With MS2, we obtain for the (110) surface of BC2N (P2221) (12.8 Å film) (remark: doubtful: it includes the strain energy of another functional's geometry) a surface energy of 3.4 J/m2.

With PET-MAD-S 1.6 (machine-learned potential), we obtain for a chalcopyrite silver aluminum diselenide(110) slab (8.5 Å thin film) a surface energy of 0.4 J/m2.

Calculations on a phi-AgIn$_2$(101) slab (I4/mcm, no. 140) (6.7 Å thin film) with PBE yield a surface energy of 0.5 J/m2.

Calculations on the (100) surface of InGa2N3 (Cmc21) (14.9 Å film) with WC (remark: doubtful: it includes the strain energy of another functional's geometry) yield a surface energy of 1.8 J/m2.

Calculations on a wurtzite indium mononitride(11-20) slab (P6$_3$mc, no. 186) (3.6 Å thin film) with PBE yield a surface energy of 1.1 J/m2.

Calculations on an orthorhombic LiC(100) slab (Immm, no. 71) (5.4 Å thin film) with PET-OMAD-S (machine-learned potential) yield a surface energy of 0.6 J/m2.

Calculations on a trigonal TaNbC(11-20) slab (P3m1, no. 156) (7.8 Å thin film) with LDA (remark: doubtful: it includes the strain energy of another functional's geometry) yield a surface energy of 3.8 J/m2.

Calculations on the (100) surface of LaCu2Ge2 (I4/mmm) (4.2 Å film) with PBEsol yield a surface energy of 1.4 J/m2.

With PET-MAD-S 1.6 (machine-learned potential), we obtain for a tetragonal Rb$_4$HCl$_3$(110) slab (P4/mmm, no. 123) (9.7 Å thin film) a surface energy of 0.1 J/m2.

With PET-OMat-S (machine-learned potential), we obtain for the (010) surface of Zr3CN2 (Immm) (4.6 Å film) a surface energy of 1.3 J/m2.

With vdW-DF2, we obtain for the (0001) surface of Co2Ni (P-3m1) (18.0 Å film) (remark: doubtful: it includes the strain energy of another functional's geometry) a surface energy of 1.9 J/m2.

Calculations on a rock salt manganous oxide(001) slab (Fm-3m, no. 225) (13.3 Å thin film) with MACE-MPA-0 (machine-learned potential) (remark: not the ground state) yield a surface energy of 0.6 J/m2.

With PW91, we obtain for a monoclinic GaAlS$_3$(010) slab (C2/m, no. 12) (3.6 Å thin film) (remark: doubtful: it includes the strain energy of another functional's geometry) a surface energy of 0.2 J/m2.

With PBE, we obtain for an orthorhombic Si$_3$C$_2$Ge(110) slab (C222$_1$, no. 20) (9.1 Å thin film) (remark: doubtful: it includes the strain energy of another functional's geometry) a surface energy of 1.2 J/m2.

Calculations on the (110) surface of BaCa (Pm-3m) (19.6 Å film) with WC yield a surface energy of 0.6 J/m2.

Calculations on a tetragonal NbNO(110) slab (I4$_1$md, no. 109) (9.7 Å thin film) with LAK (remark: doubtful: it includes the strain energy of another functional's geometry) yield a surface energy of 1.5 J/m2.

With MEAM (force field), we obtain for a tetragonal MnFeNi$_2$(100) slab (I-4m2, no. 119) (3.5 Å thin film) (remark: not the ground state) a surface energy of 2.0 J/m2.

With r²SCAN, we obtain for a chalcopyrite CGSe(110) slab (I-42d, no. 122) (8.0 Å thin film) (remark: doubtful: it includes the strain energy of another functional's geometry) a surface energy of 0.4 J/m2.

With PBE, we obtain for a rutile vanadium(IV) oxide(100) slab (4.6 Å thin film) a surface energy of 0.6 J/m2.

With EAM (force field), we obtain for a tetragonal Fe$_2$Co$_2$PtNi(110) slab (P4/mmm, no. 123) (4.1 Å thin film) a surface energy of 2.1 J/m2.

Calculations on a tetragonal KMgAs(100) slab (P4/nmm, no. 129) (9.2 Å thin film) with RPBE (remark: doubtful: it includes the strain energy of another functional's geometry) yield a surface energy of 0.5 J/m2.

With PBE, we obtain for the (100) surface of CoPtGeSi (P21) (4.8 Å film) a surface energy of 0.7 J/m2.

Calculations on the (11-20) face of trigonal copper indium oxide (CuInO$_2$) (P3m1, no. 156) (7.0 Å thin film) with PBE yield a surface energy of 0.5 J/m2.

With PBEsol, we obtain for a rhombohedral CdZnSe$_2$(11-20) slab (R3m, no. 160) (6.2 Å thin film) a surface energy of 0.4 J/m2.

Calculations on a trigonal TiSiC$_2$(11-20) slab (P3m1, no. 156) (9.7 Å thin film) with PBE yield a surface energy of 1.8 J/m2.

With PBEsol, we obtain for a tetragonal CuZnAl$_4$(100) slab (I422, no. 97) (12.2 Å thin film) a surface energy of 1.2 J/m2.

With LDA, we obtain for an orthorhombic MgCd$_3$HgTe$_5$(100) slab (Imm2, no. 44) (4.7 Å thin film) (remark: doubtful: it includes the strain energy of another functional's geometry) a surface energy of 0.4 J/m2.

With r²SCAN, we obtain for the (111) face of cubic nickel (Ni) (Fm-3m, no. 225) (8.1 Å thin film) a surface energy of 2.1 J/m2. Experiment gives Ni (Fm-3m) a mean surface energy of 1.9 J/m² (solid-vapour, near melting point).

Calculations on an orthorhombic CoFe(100) slab (Cmmm, no. 65) (7.0 Å thin film) with PBEsol yield a surface energy of 2.9 J/m2.

Calculations on a thortveitite-type magnesium diarsenate(110) slab (5.1 Å thin film) with r2SCAN+rVV10 (remark: doubtful: it includes the strain energy of another functional's geometry) yield a surface energy of 0.9 J/m2.

With MACE-MPA-0 (machine-learned potential), we obtain for a monoclinic SnPb$_2$Mg$_3$Se$_6$(010) slab (C2/m, no. 12) (6.2 Å thin film) a surface energy of 0.4 J/m2.

With r²SCAN, we obtain for a rhombohedral molybdenum diboride(11-20) slab (7.5 Å thin film) (remark: doubtful: it includes the strain energy of another functional's geometry) a surface energy of 3.1 J/m2.